Calculations on La₂SnCl₂ (No. 166) with HSE06+D3 yield a computed smallest direct gap of 0.835 eV.
With r2SCAN, we obtain for Cd2HgZnS4 (Pm) (+1.5% biaxial strain in the (001) plane) a lattice parameter along the a axis of 6.778 angstrom, a b-axis length of 4.124 angstrom, a cell parameter along the c axis of 6.970 angstrom, a volumetric mass density of 5.277 g cm⁻³, a mean nearest-neighbor separation of 2.456 angstrom and a distance from mercury to the closest atom in its first coordination shell of 2.551 angstrom.
With r2SCAN, we obtain for anhydrous copper nitroprusside (FeCuC₅N₆O) (biaxial ε∥ = +0.8%, (110) plane) an average volume per atom of 19.8 Å³/atom.
With v2-sregTM, we obtain for Sr4Hg3Ga (Pmm2) a density of states within about 0.2 eV of the Fermi energy of 0.911 states/eV per atom.
With MACE-MPA-0 (machine-learned potential), we obtain for TiZn₂Al₅ (No. 12) (remark: doubtful) an average volume per atom of 15.3 Å³/atom.
Calculations on BaPbHfNbO₆ (No. 129) with r2SCAN yield an enthalpy of formation of -2.96 eV per atom.
Calculations on Sr2TiRuO6 (Fm-3m) with PBEsol yield a magnetic moment of 0.19 μB per atom.
Calculations on Cu2Sn (P63/mmc) with vdW-DF-C09 (remark: doubtful: it includes the strain energy of another functional's geometry) yield an enthalpy of formation of 0.17 eV per atom.
With evGW0@r²SCAN, we obtain for Ag2AlGaS4 (I-42m) a computed smallest direct gap of 2.488 eV.
Calculations on Ga₂Al₄P₅As (No. 156) (biaxial ε∥ = -4.5%, (0001) plane) with r²SCAN+D3(BJ) yield a strain-induced change in total energy of 57.68 meV atom⁻¹ and an average in-plane stress (σxx + σyy)/2 (tensile > 0) of -10.43 GPa.
Calculations on BaSb₅O₈ (No. 83) with r2SCAN yield a computed bandgap of 0.00 eV.
Calculations on Sc2O3 (Pbcn) with HSE06 yield a volumetric mass density of 4.071 g cm⁻³, a mean nearest-neighbor separation of 2.064 angstrom, a lattice parameter along the a axis of 7.727 angstrom, a b-axis length of 5.324 angstrom, a cell parameter along the c axis of 5.469 angstrom and a minimum Sc–neighbor distance d_min of 2.060 angstrom. Measurements on Sc2O3 (body-centred cubic, Ia-3) find a density of 3.864 g/cm³.